Calculated properties

Formula & Symmetry & Case & Method & Remark & Energy relative to the Pm ordering [meV atom⁻¹] \\
\hline
AlInGa₂PSb₃ & No. 1 & P1 order with 50% unlike pairs & PBE0 & doubtful: it includes the strain energy of another functional's geometry & -1.789 \\
Ga4TeSe3 & Cm & - & DFT (LDA) & doubtful: it includes the strain energy of another functional's geometry & -1.834 \\
ordered Mo₀.₂₅W₀.₇₅Te₂ & No. 2 & - & HSE06+D3(BJ) & doubtful: it includes the strain energy of another functional's geometry & 0.196 \\
In₄N₃P & No. 8 & - & MS0 & - & -2.813 \\
ordered MoS₀.₅Se₁.₅ & No. 8 & - & rev-vdW-DF2 & - & 17.60 \\
In₃GaAl₂Sb₆ & No. 8 & Cm order with 50% unlike pairs & DFT-HSE06 & - & 0.100 \\
Co₃RuNi₄Si₄ & No. 9 & - & r2SCAN+rVV10 & doubtful: it includes the strain energy of another functional's geometry & 34.67 \\
NaLa2TlSe3S & C2/m & C2/m order with 42% unlike pairs & DFT-r2SCAN & - & 6.005 \\
InAl2GaP3Sb & Imm2 & - & PBE0 & doubtful: it includes the strain energy of another functional's geometry & -1.642 \\
Ba₂SrCaSe₃S & No. 1 & - & TPSSh & doubtful: it includes the strain energy of another functional's geometry & 2.385 \\
ordered MoSe₁.₅Te₀.₅ & No. 2 & P-1 order with 41% unlike pairs & BEEF-vdW & doubtful: it includes the strain energy of another functional's geometry & 5.313 \\
PdPt₃Si₄ & No. 2 & - & DFT-HSE06 & doubtful: it includes the strain energy of another functional's geometry & -3.510 \\
Cs₄Pd₂Te₃Se & No. 12 & Cm order with 0% unlike pairs & optPBE-vdW & doubtful: it includes the strain energy of another functional's geometry & 2.368 \\
ordered ZnS₀.₅Se₀.₅ & No. 31 & - & PET-OMat-S (machine-learned potential) & - & -1.894 \\
Au₂InSb & No. 11 & P21/m order with 60% unlike pairs & DFT-PBEsol & doubtful & 5.047 \\
Pb₃GeSe₄ & No. 166 & - & N12 & doubtful: it includes the strain energy of another functional's geometry & -6.876 \\
Hf3TiRh4Si4 & Cm & - & DFT-HSE06 & doubtful: it includes the strain energy of another functional's geometry & 1.019 \\
ordered Mg₀.₅Zn₀.₅O & No. 33 & - & rigid-ion Morse (force field) & - & -0.618 \\
Na₂MgZrSeS₃ & No. 12 & C2/m order with 44% unlike pairs & DFT-r2SCAN & - & 0.033 \\
In₃GaTeSe₂S & No. 1 & - & SOGGA11 & doubtful: it includes the strain energy of another functional's geometry & 6.734 \\
Mg2ZnHgTe4 & Pmm2 & - & PET-MAD-S 1.6 (machine-learned potential) & - & 1.653 \\
InBiSb2S3Te3 & Cm & Cm order with 100% unlike pairs & vdW-DF-C09 & doubtful: it includes the strain energy of another functional's geometry & -2.479 \\
VMo₃B₄ & No. 2 & - & r2SCAN-L & doubtful: it includes the strain energy of another functional's geometry & 5.892 \\
ordered InTe₀.₂₅S₀.₇₅ & No. 12 & Cm order with 0% unlike pairs & PET-MAD-S 1.6 (machine-learned potential) & - & 7.248 \\